Nb3Mo3Hg (space group P4/nmm); r²SCAN (remark: the magnetic order is undecided); largest local moment 0.19 Bohr magnetons; net magnetization 0.00 T; magnitude of the spin polarization at the Fermi level 0.00 %; energetic preference for ferromagnetism over the lowest-lying alternative ordering -1 meV per magnetic atom
Ba3H (barium hydride) (space group #182); r²SCAN; largest local moment 0.07 Bohr magnetons; net magnetization 0.06 T; magnitude of the spin polarization at the Fermi level 22 %
CaMnGeO4 (space group Pnma); r2SCAN+U; largest local moment 4.28 Bohr magnetons; net magnetization 0.00 T; energetic preference for ferromagnetism over the lowest-lying alternative ordering -4 meV per magnetic atom
NaCaMnV2(PO4)3 (space group #15); r2SCAN+U; largest local moment 4.28 Bohr magnetons; net magnetization 0.00 T; energetic preference for ferromagnetism over the lowest-lying alternative ordering -45 meV per magnetic atom
Mn2ZrTe4 (space group P21/m); r2SCAN+rVV10; largest local moment 4.20 Bohr magnetons; net magnetization 0.00 T; magnitude of the spin polarization at the Fermi level 0.00 %; energetic preference for ferromagnetism over the lowest-lying alternative ordering -70 meV per magnetic atom
Fe3Rh2Al (space group Cmmm); r²SCAN; largest local moment 3.24 Bohr magnetons; net magnetization 1.47 T; magnitude of the spin polarization at the Fermi level 18 %; energetic preference for ferromagnetism over the lowest-lying alternative ordering 81.7 meV per magnetic atom
Co2NiGe3 (space group Pnma); r²SCAN; largest local moment 0.52 Bohr magnetons; net magnetization 0.00 T; magnitude of the spin polarization at the Fermi level 0.00 %; energetic preference for ferromagnetism over the lowest-lying alternative ordering -5 meV per magnetic atom
Ba16Y7CuMo8O48 (space group #107); r2SCAN+U (remark: the magnetic order is undecided); largest local moment 0.51 Bohr magnetons; net magnetization 0.00 T; energetic preference for ferromagnetism over the lowest-lying alternative ordering 0.0 meV per magnetic atom